Simulation summary

[r²SCAN] Mo at the (10-12)[1-210] symmetric tilt grain boundary of hcp Ru, 1 solute atom per 0.69 nm² (remark: this method missed its lab check): segregation energy at the most stable site, relative to a substitutional site in bulk Ru (negative = favorable segregation) = -0.26 eV
[GGA-PBEsol] Co-segregated Ru(0001)/3C-SiC(111) coincidence interface, Si-terminated, 1 solute per 0.76 nm², 4:3 surface unit cell match, twist angle 30°, SiC strain 1.4% and 1.4% (remark: not checked against measurements; an idealized interface, with no sites tried inside the SiC): segregation energy at the most stable site, relative to a substitutional site in bulk Ru (negative = favorable segregation) = -0.31 eV
[RPBE] Ta at the coincidence interface of Ru(0001) with Al-terminated α-Al2O3(0001), 1 solute per 0.76 nm², 3:1 surface unit cell match, twist angle 30°, Al2O3 strain -1.6% and -1.6% (remark: not checked against measurements; an idealized interface, with no sites tried inside the Al2O3; the cell's two interfaces act on each other across the thin layer; a lower structure may exist; a lower, rearranged form isn't counted): segregation energy at the most stable site, relative to a substitutional site in bulk Ru (negative = favorable segregation) = -0.38 eV
[r²SCAN] P at the coincidence interface of Ru(0001) with β-Si3N4(0001), substituting for Ru 0.9 Å from the interface plane, one solute atom per 1.58 nm², matched at 25:3 surface cells, rotated by 30°, Si3N4 strained by 2.6% and 2.6% (remark: not checked against measurements; an idealized interface, with no sites tried inside the Si3N4): E_seg relative to a substitutional site in bulk Ru (negative if bound) = -0.74 eV
[RPBE] P at the Ru(0001)/TiN(111) coincidence interface with N-terminated TiN, 1 solute per 1.01 nm², 16:13 surface unit cell match, twist angle 13.9°, TiN strain 0.3% and 0.3% (remark: not checked against measurements; an idealized interface, with no sites tried inside the TiN): segregation energy at the most stable site, relative to a substitutional site in bulk Ru (negative = favorable segregation) = -0.82 eV